Calculated properties

the lanthanum ruthenium nickel silicide La₂RuNi₃Si₄ (#115) was studied in HSEsol, where its DOS near EF (about ±0.4 eV) equals 0.337 states/eV per atom.